According to r2SCAN, tetragonal TaMnIrRh [#119] (remark: doubtful: it relaxed to a cell whose proportions differ from the given one's by over 8%) has a N(E) within ~0.4 eV of E_F of 0.485 states/eV per atom, an arithmetic mean of the Voigt and Reuss shear moduli of 93.91 GPa, an E_Hill of 248.6 GPa, a largest on-site spin moment of 4.040 μB, a Hill-averaged Poisson ratio of 0.324 and a polycrystalline longitudinal elastic wave velocity v_l of 4.954 km s⁻¹.